Relaxed structures from a DFT study of an adlayer of TiCp on Si/Ti-terminated C54-TiSi2(131) (axes a < b < c)

They can include metastable forms and reference structures, such as a clean host or a free molecule. Learned potentials proposed many of the starting structures, and made any amorphous part.

A slab (C25H25Si80Ti45), relaxed in rev-vdW-DF2 with the first 60 atoms held:
175
Lattice="15.1954 0 0 -5.8496 12.1247 0 0 0 27.5" pbc="T T F"
Si 11.738 0.119 6.04
Si 14.413 0.924 6
Ti 1.853 1.734 6.02
Si 4.489 2.544 6.04
Si 7.165 3.349 6
Ti 9.801 4.159 6.02
Si 12.437 4.969 6.04
Si -0.084 5.774 6
Ti 2.553 6.584 6.02
Si 5.189 7.394 6.04
Si 7.864 8.199 6
Ti 10.5 9.009 6.02
Si -2.059 9.819 6.04
Si 0.616 10.623 6
Ti 3.252 11.434 6.02
Si 3.791 0.17 6.575
Ti 6.427 0.98 6.595
Si 9.063 1.79 6.615
Si 11.738 2.595 6.575
Ti -0.821 3.405 6.595
Si 1.815 4.215 6.615
Si 4.49 5.019 6.575
Ti 7.126 5.83 6.595
Si 9.763 6.64 6.615
Si -2.758 7.444 6.575
Ti -0.122 8.255 6.595
Si 2.514 9.065 6.615
Si 5.189 9.869 6.575
Ti 7.826 10.679 6.595
Si -4.734 11.49 6.615
Si 10.264 0.332 8.302
Ti 12.9 1.142 8.322
Si 0.341 1.952 8.342
Si 3.016 2.757 8.302
Ti 5.652 3.567 8.322
Si 8.288 4.377 8.342
Si 10.963 5.181 8.302
Ti -1.596 5.992 8.322
Si 1.04 6.802 8.342
Si 3.715 7.606 8.302
Ti 6.351 8.417 8.322
Si 8.988 9.227 8.342
Si -3.533 10.031 8.302
Ti -0.897 10.842 8.322
Si 1.74 11.652 8.342
Ti 2.279 0.388 8.898
Si 4.915 1.198 8.918
Si 7.59 2.002 8.878
Ti 10.226 2.812 8.898
Si 12.862 3.623 8.918
Si 0.342 4.427 8.878
Ti 2.978 5.237 8.898
Si 5.614 6.048 8.918
Si 8.289 6.852 8.878
Ti 10.925 7.662 8.898
Si -1.634 8.473 8.918
Si 1.041 9.277 8.878
Ti 3.677 10.087 8.898
Si 6.313 10.898 8.918
Si 8.988 11.702 8.878
Si 14.052 2.147 10.596
Si 6.803 4.572 10.596
Si -0.445 6.997 10.596
Si 7.503 9.422 10.596
Si 0.255 11.847 10.596
Ti 8.713 0.557 10.694
Si 11.373 1.36 10.651
Ti 1.465 2.982 10.694
Si 4.125 3.785 10.651
Ti 9.412 5.407 10.694
Si 12.072 6.21 10.651
Ti 2.164 7.832 10.694
Si 4.824 8.635 10.651
Ti 10.111 10.257 10.694
Si -2.424 11.06 10.651
Si 3.432 1.436 11.199
Ti 6.074 2.205 11.216
Si 11.38 3.861 11.199
Ti -1.174 4.63 11.216
Si 4.132 6.286 11.199
Ti 6.773 7.055 11.216
Si -3.117 8.711 11.199
Ti -0.475 9.48 11.216
Si 4.831 11.136 11.199
Ti 7.472 11.905 11.216
Si 0.735 0.613 11.285
Si 8.682 3.038 11.285
Si 1.434 5.463 11.285
Si 9.381 7.888 11.285
Si 2.133 10.313 11.285
Si 10.044 1.558 12.921
Ti 12.532 2.335 12.853
Si 2.796 3.983 12.921
Ti 5.284 4.76 12.853
Si 10.743 6.408 12.921
Ti -1.964 7.185 12.853
Si 3.495 8.833 12.92
Ti 5.983 9.61 12.853
Si -3.753 11.258 12.92
Ti -1.265 12.035 12.853
Si 7.102 0.728 13.062
Si -0.146 3.153 13.062
Si 7.802 5.578 13.062
Si 0.553 8.003 13.062
Si 8.501 10.428 13.062
Ti 1.914 1.64 13.533
Si 4.625 2.344 13.492
Ti 9.861 4.065 13.534
Si 12.572 4.768 13.492
Ti 2.613 6.49 13.534
Si 5.324 7.193 13.492
Ti 10.56 8.915 13.534
Si -1.924 9.618 13.492
Ti 3.312 11.34 13.533
Si 6.023 12.043 13.492
Si 14.397 0.777 13.58
Si 7.149 3.202 13.58
Si -0.099 5.627 13.58
Si 7.848 8.052 13.58
Si 0.6 10.477 13.58
Ti 8.643 1.672 15.035
Ti 1.395 4.097 15.035
Ti 9.342 6.522 15.035
Ti 2.094 8.947 15.035
Ti -5.154 11.372 15.035
H 1.94 1.045 15.489
H 9.886 3.471 15.489
H 2.638 5.896 15.489
H 10.586 8.32 15.489
H 3.338 10.745 15.489
C 1.662 2.084 15.909
C 9.609 4.51 15.909
C 2.361 6.935 15.909
C 10.309 9.36 15.909
C 3.061 11.784 15.909
H -0.593 2.124 16.037
H 7.354 4.55 16.036
H 0.106 6.975 16.036
H 8.053 9.4 16.036
H 0.805 11.824 16.036
C 7.611 0.102 16.366
C 0.363 2.527 16.366
C 8.31 4.953 16.366
C 1.062 7.378 16.366
C 9.009 9.803 16.366
H 10.967 0.378 16.468
H 3.72 2.802 16.467
H 11.666 5.228 16.468
H 4.418 7.653 16.468
H -2.83 10.077 16.467
C 9.889 0.459 16.602
C 2.642 2.884 16.601
C 10.588 5.31 16.602
C 3.34 7.735 16.602
C -3.907 10.159 16.601
C 7.803 1.212 17.223
C 0.556 3.636 17.224
C 8.502 6.062 17.223
C 1.254 8.487 17.223
C 9.202 10.912 17.223
C 9.204 1.428 17.366
C 1.957 3.853 17.366
C 9.903 6.278 17.366
C 2.655 8.704 17.366
C -4.593 11.128 17.366
H 7.016 1.81 17.678
H -0.23 4.235 17.679
H 7.716 6.661 17.678
H 0.468 9.086 17.678
H 8.415 11.511 17.678
H 9.665 2.229 17.941
H 2.418 4.654 17.941
H 10.364 7.08 17.941
H 3.116 9.505 17.941
H -4.131 11.93 17.941

A slab (C25H25Si80Ti45), relaxed in rev-vdW-DF2 with the first 60 atoms held:
175
Lattice="15.1954 0 0 -5.8496 12.1247 0 0 0 27.5" pbc="T T F"
Si 11.738 0.119 6.04
Si 14.413 0.924 6
Ti 1.853 1.734 6.02
Si 4.489 2.544 6.04
Si 7.165 3.349 6
Ti 9.801 4.159 6.02
Si 12.437 4.969 6.04
Si -0.084 5.774 6
Ti 2.553 6.584 6.02
Si 5.189 7.394 6.04
Si 7.864 8.199 6
Ti 10.5 9.009 6.02
Si -2.059 9.819 6.04
Si 0.616 10.623 6
Ti 3.252 11.434 6.02
Si 3.791 0.17 6.575
Ti 6.427 0.98 6.595
Si 9.063 1.79 6.615
Si 11.738 2.595 6.575
Ti -0.821 3.405 6.595
Si 1.815 4.215 6.615
Si 4.49 5.019 6.575
Ti 7.126 5.83 6.595
Si 9.763 6.64 6.615
Si -2.758 7.444 6.575
Ti -0.122 8.255 6.595
Si 2.514 9.065 6.615
Si 5.189 9.869 6.575
Ti 7.826 10.679 6.595
Si -4.734 11.49 6.615
Si 10.264 0.332 8.302
Ti 12.9 1.142 8.322
Si 0.341 1.952 8.342
Si 3.016 2.757 8.302
Ti 5.652 3.567 8.322
Si 8.288 4.377 8.342
Si 10.963 5.181 8.302
Ti -1.596 5.992 8.322
Si 1.04 6.802 8.342
Si 3.715 7.606 8.302
Ti 6.351 8.417 8.322
Si 8.988 9.227 8.342
Si -3.533 10.031 8.302
Ti -0.897 10.842 8.322
Si 1.74 11.652 8.342
Ti 2.279 0.388 8.898
Si 4.915 1.198 8.918
Si 7.59 2.002 8.878
Ti 10.226 2.812 8.898
Si 12.862 3.623 8.918
Si 0.342 4.427 8.878
Ti 2.978 5.237 8.898
Si 5.614 6.048 8.918
Si 8.289 6.852 8.878
Ti 10.925 7.662 8.898
Si -1.634 8.473 8.918
Si 1.041 9.277 8.878
Ti 3.677 10.087 8.898
Si 6.313 10.898 8.918
Si 8.988 11.702 8.878
Si 14.061 2.147 10.595
Si 6.812 4.571 10.595
Si -0.435 6.997 10.595
Si 7.512 9.421 10.595
Si 0.264 11.846 10.595
Ti 8.716 0.563 10.697
Si 11.379 1.372 10.658
Ti 1.468 2.988 10.697
Si 4.13 3.796 10.658
Ti 9.416 5.413 10.697
Si 12.078 6.222 10.659
Ti 2.167 7.837 10.697
Si 4.83 8.646 10.657
Ti 10.115 10.263 10.697
Si -2.419 11.071 10.658
Si 3.438 1.448 11.189
Ti 6.08 2.201 11.216
Si 11.386 3.874 11.189
Ti -1.167 4.626 11.216
Si 4.138 6.299 11.188
Ti 6.78 7.051 11.214
Si -3.111 8.724 11.19
Ti -0.468 9.476 11.216
Si 4.837 11.149 11.187
Ti 7.479 11.901 11.215
Si 0.749 0.611 11.283
Si 8.696 3.037 11.282
Si 1.448 5.461 11.282
Si 9.396 7.886 11.283
Si 2.147 10.311 11.282
Ti 12.547 2.377 12.839
Ti 5.299 4.801 12.839
Ti -1.949 7.227 12.84
Ti 5.997 9.652 12.838
Ti -1.25 12.075 12.839
Si 10.057 1.565 12.971
Si 2.81 3.989 12.972
Si 10.757 6.415 12.975
Si 3.509 8.839 12.971
Si -3.74 11.264 12.975
Si 7.158 0.743 13.059
Si -0.091 3.169 13.059
Si 7.856 5.592 13.058
Si 0.609 8.018 13.059
Si 8.555 10.443 13.058
Si 14.39 0.799 13.549
Ti 1.929 1.635 13.519
Si 4.643 2.385 13.52
Ti 9.876 4.06 13.519
Si 12.59 4.812 13.518
Ti 2.629 6.485 13.517
Si 5.341 7.236 13.517
Si 7.839 8.073 13.548
Ti 10.575 8.91 13.519
Si -1.906 9.661 13.52
Ti 3.329 11.335 13.516
Si 6.04 12.086 13.516
Si 7.143 3.224 13.553
Si -0.104 5.649 13.552
Si 0.596 10.498 13.551
Ti 8.611 1.872 15.079
Ti 1.365 4.3 15.079
Ti 9.304 6.727 15.077
Ti 2.065 9.149 15.078
Ti -5.19 11.575 15.079
H 2.17 2.214 15.444
H 10.122 4.636 15.447
H 2.876 7.064 15.441
H -4.383 9.49 15.447
H 3.579 11.913 15.439
C 1.634 1.28 15.868
C 9.591 3.7 15.87
C 2.345 6.129 15.866
C 10.274 8.558 15.869
C 3.044 10.978 15.863
H -0.49 1.965 16.241
H 11.373 2.373 16.231
H 4.13 4.804 16.219
H 8.147 9.244 16.23
H 4.827 9.651 16.224
H -2.435 12.079 16.242
H 7.468 4.383 16.254
H 0.222 6.809 16.258
H -3.144 7.231 16.255
H 0.921 11.662 16.25
C 2.381 0.204 16.476
C 0.313 1.264 16.459
C 10.34 2.622 16.47
C 8.273 3.681 16.466
C 3.098 5.052 16.464
C 1.029 6.109 16.468
C 11.017 7.482 16.483
C 8.95 8.543 16.453
C 3.795 9.901 16.466
C 1.727 10.961 16.462
C 0.237 0.137 17.315
C 9.471 1.906 17.32
C 8.2 2.551 17.318
C 2.233 4.335 17.317
C 0.962 4.979 17.321
C 10.138 6.77 17.327
C 8.868 7.417 17.31
C 2.927 9.188 17.319
C 1.657 9.834 17.319
C -4.342 11.615 17.324
H 7.982 7.088 17.849
H 9.714 0.991 17.858
H 7.32 2.219 17.865
H 2.48 3.421 17.855
H 0.084 4.646 17.873
H 10.375 5.858 17.872
H 3.171 8.275 17.86
H 0.777 9.504 17.869
H -4.102 10.702 17.866
H 8.7 11.931 17.859

A slab (C25H25Si80Ti45, net moment 1 μB), relaxed in rev-vdW-DF2 with the first 60 atoms held:
175
Lattice="15.1954 0 0 -5.8496 12.1247 0 0 0 27.5" pbc="T T F"
Si 11.738 0.119 6.04
Si 14.413 0.924 6
Ti 1.853 1.734 6.02
Si 4.489 2.544 6.04
Si 7.165 3.349 6
Ti 9.801 4.159 6.02
Si 12.437 4.969 6.04
Si -0.084 5.774 6
Ti 2.553 6.584 6.02
Si 5.189 7.394 6.04
Si 7.864 8.199 6
Ti 10.5 9.009 6.02
Si -2.059 9.819 6.04
Si 0.616 10.623 6
Ti 3.252 11.434 6.02
Si 3.791 0.17 6.575
Ti 6.427 0.98 6.595
Si 9.063 1.79 6.615
Si 11.738 2.595 6.575
Ti -0.821 3.405 6.595
Si 1.815 4.215 6.615
Si 4.49 5.019 6.575
Ti 7.126 5.83 6.595
Si 9.763 6.64 6.615
Si -2.758 7.444 6.575
Ti -0.122 8.255 6.595
Si 2.514 9.065 6.615
Si 5.189 9.869 6.575
Ti 7.826 10.679 6.595
Si -4.734 11.49 6.615
Si 10.264 0.332 8.302
Ti 12.9 1.142 8.322
Si 0.341 1.952 8.342
Si 3.016 2.757 8.302
Ti 5.652 3.567 8.322
Si 8.288 4.377 8.342
Si 10.963 5.181 8.302
Ti -1.596 5.992 8.322
Si 1.04 6.802 8.342
Si 3.715 7.606 8.302
Ti 6.351 8.417 8.322
Si 8.988 9.227 8.342
Si -3.533 10.031 8.302
Ti -0.897 10.842 8.322
Si 1.74 11.652 8.342
Ti 2.279 0.388 8.898
Si 4.915 1.198 8.918
Si 7.59 2.002 8.878
Ti 10.226 2.812 8.898
Si 12.862 3.623 8.918
Si 0.342 4.427 8.878
Ti 2.978 5.237 8.898
Si 5.614 6.048 8.918
Si 8.289 6.852 8.878
Ti 10.925 7.662 8.898
Si -1.634 8.473 8.918
Si 1.041 9.277 8.878
Ti 3.677 10.087 8.898
Si 6.313 10.898 8.918
Si 8.988 11.702 8.878
Si 14.055 2.155 10.57
Ti 1.527 2.958 10.611
Si 6.781 4.575 10.608
Si -0.446 6.981 10.606
Si 4.84 8.65 10.646
Si 7.506 9.444 10.601
Si -2.413 11.039 10.636
Si 0.251 11.843 10.603
Ti 8.714 0.566 10.694
Si 11.374 1.372 10.664
Si 4.103 3.788 10.693
Ti 9.398 5.419 10.715
Si 12.062 6.213 10.67
Ti 2.164 7.83 10.703
Ti 10.117 10.255 10.684
Si 0.752 0.609 11.244
Si 3.46 1.407 11.184
Ti 6.067 2.201 11.226
Si 11.348 3.871 11.224
Si 4.153 6.297 11.17
Ti 6.778 7.07 11.192
Si -3.106 8.69 11.222
Ti -0.467 9.469 11.221
Si 4.835 11.151 11.191
Ti 7.485 11.924 11.237
Si 8.658 3.044 11.284
Ti -1.2 4.628 11.313
Si 1.425 5.441 11.306
Si 9.373 7.907 11.287
Si 2.136 10.319 11.278
Si 0.102 3.001 12.719
Si -3.742 11.218 12.832
Si 10.039 1.589 12.923
Ti 12.556 2.345 12.854
Ti 5.243 4.772 12.867
Ti -1.939 7.141 12.89
Si 3.5 8.867 12.884
Ti 5.989 9.641 12.852
Ti -1.267 12.01 12.864
Si 2.759 3.975 12.979
Si 10.705 6.42 12.951
Si 7.101 0.73 13.062
Si 7.736 5.602 13.077
Si 0.597 8.019 13.085
Si 8.514 10.476 13.093
Ti 1.966 1.558 13.505
Si 4.585 2.331 13.507
Ti 9.778 4.083 13.531
Si 0.145 5.644 13.496
Ti 2.662 6.545 13.464
Si 5.351 7.214 13.464
Ti 10.552 8.91 13.542
Si -1.907 9.579 13.507
Ti 3.328 11.362 13.516
Si 6.032 12.069 13.478
Si 7.121 3.207 13.571
Si 12.351 4.775 13.573
Si 7.854 8.102 13.565
Si 0.626 10.483 13.587
Si 14.44 0.891 13.801
Ti -0.92 3.753 14.836
Ti 8.627 1.685 15.036
Ti 9.244 6.53 15.035
Ti 2.176 9.012 15.033
Ti -5.014 11.37 14.987
H 9.873 3.521 15.52
H 2.716 5.938 15.519
H 10.629 8.335 15.536
H 3.419 10.766 15.451
C 9.556 4.548 15.935
C 2.504 6.954 15.933
C 3.114 11.801 15.878
H 7.301 4.479 16.044
C 10.409 9.379 15.955
H 0.257 6.991 16.091
H 8.164 9.457 16.144
H 0.859 11.796 16.051
C 7.664 0.085 16.37
H 11.016 0.43 16.406
C 8.233 4.934 16.374
C 1.214 7.413 16.39
H 4.567 7.697 16.422
C 9.135 9.86 16.427
H -2.704 10.09 16.41
H 1.144 2.223 16.52
H 11.56 5.423 16.472
C 9.94 0.488 16.564
C 10.484 5.415 16.624
C 3.491 7.783 16.567
C -3.776 10.192 16.576
H 13.777 1.355 16.657
C 0.262 2.844 16.669
C -1.084 2.381 16.764
C 0.249 4.254 16.839
H 1.12 4.899 16.844
C 13.279 3.5 16.999
C -1.098 4.661 17.042
H 12.199 3.466 17.11
C 7.852 1.185 17.242
H -1.437 5.683 17.2
C 8.358 6.057 17.224
C 1.415 8.541 17.217
C 9.367 11 17.229
C 2.821 8.768 17.322
C -4.42 11.21 17.316
C 9.25 1.428 17.358
C 9.741 6.349 17.379
H 7.064 1.759 17.724
H 7.535 6.616 17.664
H 0.636 9.146 17.676
H 8.604 11.613 17.703
H 9.706 2.23 17.938
H 10.154 7.179 17.949
H 3.292 9.582 17.869
H -3.929 12.013 17.862

A slab (C30H30Si80Ti46), relaxed in rev-vdW-DF2 with the first 60 atoms held:
186
Lattice="15.1954 0 0 -5.8496 12.1247 0 0 0 27.5" pbc="T T F"
Si 11.738 0.119 6.04
Si 14.413 0.924 6
Ti 1.853 1.734 6.02
Si 4.489 2.544 6.04
Si 7.165 3.349 6
Ti 9.801 4.159 6.02
Si 12.437 4.969 6.04
Si -0.084 5.774 6
Ti 2.553 6.584 6.02
Si 5.189 7.394 6.04
Si 7.864 8.199 6
Ti 10.5 9.009 6.02
Si -2.059 9.819 6.04
Si 0.616 10.623 6
Ti 3.252 11.434 6.02
Si 3.791 0.17 6.575
Ti 6.427 0.98 6.595
Si 9.063 1.79 6.615
Si 11.738 2.595 6.575
Ti -0.821 3.405 6.595
Si 1.815 4.215 6.615
Si 4.49 5.019 6.575
Ti 7.126 5.83 6.595
Si 9.763 6.64 6.615
Si -2.758 7.444 6.575
Ti -0.122 8.255 6.595
Si 2.514 9.065 6.615
Si 5.189 9.869 6.575
Ti 7.826 10.679 6.595
Si -4.734 11.49 6.615
Si 10.264 0.332 8.302
Ti 12.9 1.142 8.322
Si 0.341 1.952 8.342
Si 3.016 2.757 8.302
Ti 5.652 3.567 8.322
Si 8.288 4.377 8.342
Si 10.963 5.181 8.302
Ti -1.596 5.992 8.322
Si 1.04 6.802 8.342
Si 3.715 7.606 8.302
Ti 6.351 8.417 8.322
Si 8.988 9.227 8.342
Si -3.533 10.031 8.302
Ti -0.897 10.842 8.322
Si 1.74 11.652 8.342
Ti 2.279 0.388 8.898
Si 4.915 1.198 8.918
Si 7.59 2.002 8.878
Ti 10.226 2.812 8.898
Si 12.862 3.623 8.918
Si 0.342 4.427 8.878
Ti 2.978 5.237 8.898
Si 5.614 6.048 8.918
Si 8.289 6.852 8.878
Ti 10.925 7.662 8.898
Si -1.634 8.473 8.918
Si 1.041 9.277 8.878
Ti 3.677 10.087 8.898
Si 6.313 10.898 8.918
Si 8.988 11.702 8.878
Si 11.371 1.365 10.649
Si 14.058 2.147 10.585
Si 4.115 3.77 10.644
Si 6.806 4.57 10.582
Si -0.435 7.002 10.637
Si 4.821 8.637 10.645
Si 7.51 9.438 10.586
Si -2.415 11.043 10.648
Si 0.259 11.841 10.6
Ti 8.719 0.572 10.688
Ti 1.473 2.968 10.675
Ti 9.414 5.42 10.696
Si 12.085 6.221 10.674
Ti 2.168 7.837 10.709
Ti 10.121 10.252 10.691
Si 3.438 1.418 11.194
Ti 6.072 2.202 11.204
Si 11.377 3.862 11.183
Ti -1.175 4.625 11.236
Si 4.127 6.272 11.159
Ti 6.785 7.065 11.162
Si -3.105 8.68 11.215
Si 4.824 11.151 11.185
Ti 7.466 11.916 11.218
Si 0.738 0.605 11.27
Si 8.686 3.048 11.277
Si 1.452 5.453 11.294
Si 9.391 7.897 11.282
Ti -0.461 9.479 11.258
Si 2.144 10.322 11.287
Ti 12.546 2.333 12.834
Ti 5.273 4.754 12.819
Ti 5.977 9.636 12.818
Si 10.04 1.592 12.948
Si 2.781 3.983 12.946
Si 3.452 8.876 12.93
Si -3.795 11.275 12.929
Ti -1.257 12.025 12.863
Si 7.122 0.735 13.04
Si -0.097 3.106 13.036
Si 7.763 5.591 13.026
Si 10.696 6.445 12.981
Ti -1.931 7.183 12.996
Si 8.503 10.446 13.042
Si 0.604 8.058 13.16
Si 5.329 7.205 13.329
Si 12.448 4.745 13.41
Si -2.006 9.663 13.436
Ti 1.935 1.632 13.517
Si 4.611 2.343 13.471
Si 7.125 3.198 13.516
Ti 9.825 4.088 13.542
Si -0.007 5.503 13.485
Si 7.819 8.072 13.533
Ti 3.326 11.384 13.526
Si 6.001 12.06 13.477
Si 14.381 0.785 13.611
Ti 2.668 6.491 13.568
Ti 10.517 8.937 13.571
Si 0.658 10.489 13.616
Ti 8.592 1.745 15.045
Ti 9.168 6.506 15.042
Ti 1.37 4.067 15.076
H -2.888 7.017 15.091
Ti -5.206 11.393 15.056
Ti 2.177 8.956 15.21
H 2.059 1.006 15.467
H 9.689 3.473 15.479
H 3.536 6.138 15.476
Ti 0.136 6.954 15.51
H 3.422 10.843 15.483
H 10.4 8.383 15.621
H 7.059 4.565 15.847
H 5.212 8.316 15.768
H 7.837 9.432 15.818
C 1.773 2.03 15.905
C 9.32 4.488 15.907
C -2.108 7.075 15.866
C 3.279 7.157 15.88
C 3.132 11.867 15.902
H -1.708 9.271 16.025
C 10.087 9.411 16.014
H 0.878 11.798 16.062
H -0.465 1.987 16.181
C 4.226 8.188 16.213
H 3.833 2.816 16.333
C 7.992 4.943 16.26
C 8.734 9.859 16.259
C 7.67 0.118 16.381
H 11.011 0.553 16.43
C -1.584 8.273 16.432
C 0.498 2.411 16.464
C 2.765 2.856 16.544
H -1.837 4.925 16.468
C 9.933 0.582 16.583
H 11.319 5.152 16.675
C 10.242 5.259 16.698
C -1.641 5.978 16.658
C 2.101 7.368 16.712
C -4.253 10.246 16.824
H -3.174 10.18 16.894
H 1.487 6.474 17
C 8.127 6.037 17.15
C 8.784 10.992 17.102
C 7.824 1.23 17.243
C 3.66 9.007 17.207
C 0.708 3.493 17.344
C 9.216 1.508 17.369
C 2.104 3.776 17.387
C 9.512 6.231 17.415
C -5.054 11.227 17.45
H 7.929 11.59 17.41
H 7.309 6.638 17.545
C 2.364 8.542 17.516
C -0.807 7.926 17.55
H 4.122 9.899 17.627
H 7.018 1.792 17.713
C -0.841 6.512 17.694
H 9.647 2.329 17.94
H -0.068 3.999 17.909
H 2.584 4.557 17.974
H 9.941 7.015 18.037
H -4.686 12.045 18.067
H -0.28 8.622 18.195
H 1.698 9 18.241
H -0.328 5.953 18.473

A slab (C30H30Si80Ti46), relaxed in rev-vdW-DF2 with the first 60 atoms held:
186
Lattice="15.1954 0 0 -5.8496 12.1247 0 0 0 27.5" pbc="T T F"
Si 11.738 0.119 6.04
Si 14.413 0.924 6
Ti 1.853 1.734 6.02
Si 4.489 2.544 6.04
Si 7.165 3.349 6
Ti 9.801 4.159 6.02
Si 12.437 4.969 6.04
Si -0.084 5.774 6
Ti 2.553 6.584 6.02
Si 5.189 7.394 6.04
Si 7.864 8.199 6
Ti 10.5 9.009 6.02
Si -2.059 9.819 6.04
Si 0.616 10.623 6
Ti 3.252 11.434 6.02
Si 3.791 0.17 6.575
Ti 6.427 0.98 6.595
Si 9.063 1.79 6.615
Si 11.738 2.595 6.575
Ti -0.821 3.405 6.595
Si 1.815 4.215 6.615
Si 4.49 5.019 6.575
Ti 7.126 5.83 6.595
Si 9.763 6.64 6.615
Si -2.758 7.444 6.575
Ti -0.122 8.255 6.595
Si 2.514 9.065 6.615
Si 5.189 9.869 6.575
Ti 7.826 10.679 6.595
Si -4.734 11.49 6.615
Si 10.264 0.332 8.302
Ti 12.9 1.142 8.322
Si 0.341 1.952 8.342
Si 3.016 2.757 8.302
Ti 5.652 3.567 8.322
Si 8.288 4.377 8.342
Si 10.963 5.181 8.302
Ti -1.596 5.992 8.322
Si 1.04 6.802 8.342
Si 3.715 7.606 8.302
Ti 6.351 8.417 8.322
Si 8.988 9.227 8.342
Si -3.533 10.031 8.302
Ti -0.897 10.842 8.322
Si 1.74 11.652 8.342
Ti 2.279 0.388 8.898
Si 4.915 1.198 8.918
Si 7.59 2.002 8.878
Ti 10.226 2.812 8.898
Si 12.862 3.623 8.918
Si 0.342 4.427 8.878
Ti 2.978 5.237 8.898
Si 5.614 6.048 8.918
Si 8.289 6.852 8.878
Ti 10.925 7.662 8.898
Si -1.634 8.473 8.918
Si 1.041 9.277 8.878
Ti 3.677 10.087 8.898
Si 6.313 10.898 8.918
Si 8.988 11.702 8.878
Si 11.378 1.343 10.64
Si 14.049 2.15 10.616
Si 6.792 4.569 10.566
Ti 9.458 5.402 10.624
Si -0.457 7.011 10.616
Si 4.811 8.639 10.646
Si 7.509 9.427 10.594
Si 0.265 11.865 10.599
Ti 8.719 0.552 10.671
Ti 1.467 2.982 10.705
Si 4.133 3.792 10.653
Si 12.06 6.222 10.707
Ti 2.165 7.84 10.697
Ti 10.109 10.257 10.713
Si -2.425 11.066 10.658
Ti 6.746 7.077 11.145
Si 3.438 1.442 11.2
Ti 6.084 2.219 11.242
Si 8.673 3.037 11.219
Si 11.396 3.834 11.158
Si 4.128 6.271 11.183
Si -3.119 8.716 11.232
Ti -0.469 9.503 11.227
Si 4.832 11.123 11.195
Ti 7.478 11.898 11.232
Si 0.737 0.611 11.296
Ti -1.181 4.635 11.255
Si 1.421 5.472 11.312
Si 9.364 7.89 11.33
Si 2.136 10.321 11.309
Si 7.904 5.544 12.7
Si 10 1.535 12.83
Ti 5.993 9.598 12.844
Ti 12.506 2.323 12.873
Si 2.815 3.998 12.921
Ti 5.315 4.773 12.881
Ti -1.976 7.201 12.91
Si 3.507 8.845 12.903
Si -3.739 11.262 12.937
Ti -1.238 12.054 12.851
Si 10.617 6.417 12.967
Si 7.193 0.799 13.099
Si -0.147 3.153 13.108
Si 0.56 8.054 13.085
Si 8.502 10.38 13.094
Ti 9.832 4.04 13.4
Ti 1.927 1.652 13.534
Si 4.614 2.352 13.487
Si 12.584 4.782 13.458
Si -0.004 5.662 13.53
Ti 2.617 6.509 13.537
Si 5.331 7.205 13.468
Si -1.903 9.639 13.512
Ti 3.344 11.349 13.55
Si 6.018 12.031 13.48
Si 14.389 0.778 13.611
Si 7.797 7.865 13.603
Ti 10.574 8.917 13.582
Si 0.63 10.556 13.646
Si 7.163 3.211 13.69
Ti 2.119 8.991 15.016
Ti -5.168 11.368 15.032
Ti 8.915 1.88 15.075
Ti 1.443 4.117 15.05
Ti 7.86 5.303 15.164
Ti 11.158 5.528 15.314
H 1.993 1.05 15.477
H 2.663 5.97 15.527
H 3.462 10.868 15.505
H 10.602 8.337 15.591
C 1.773 2.1 15.902
C 2.372 7.008 15.937
C 3.292 11.937 15.906
H 4.923 5.55 16.013
H 0.12 6.996 15.979
C 10.368 9.373 15.974
H -1.158 5.134 16.083
H 8.122 9.316 16.12
H -0.463 2.153 16.199
H 1.059 12.03 16.194
H 11.252 0.458 16.336
H 3.872 2.785 16.31
C 1.05 7.429 16.337
H -2.134 7.629 16.418
C 9.059 9.782 16.421
C 7.895 0.286 16.455
C 10.188 0.571 16.541
C 0.517 2.552 16.459
C 2.809 2.885 16.522
C 5.896 5.511 16.494
H -2.797 10.202 16.484
C -2.081 5.393 16.593
H 6.531 7.662 16.601
C 3.302 7.849 16.648
H 4.383 7.804 16.567
C -3.877 10.24 16.62
H 6.163 3.322 16.797
C 6.742 6.615 16.8
C -2.595 6.707 16.768
C 6.552 4.33 16.914
H 12.288 3.394 17.162
C 12.193 4.478 17.166
C 1.178 8.557 17.18
C 9.208 10.929 17.235
C 8.179 1.356 17.331
C 0.788 3.65 17.311
C 2.198 3.854 17.343
C 9.59 1.538 17.378
C 7.923 6.111 17.399
C 2.565 8.813 17.371
C -4.595 11.207 17.358
C 7.807 4.695 17.467
C 11.369 6.6 17.469
H 0.357 9.138 17.596
C 11.116 5.228 17.711
H 8.401 11.508 17.679
H 0.052 4.243 17.849
H 8.749 6.713 17.761
H 10.746 7.435 17.779
H 7.444 1.935 17.883
H 8.533 4.007 17.88
H 2.712 4.643 17.89
H -4.163 12.042 17.907
H 10.122 2.288 17.96
H 2.987 9.632 17.951
H 10.269 4.828 18.255
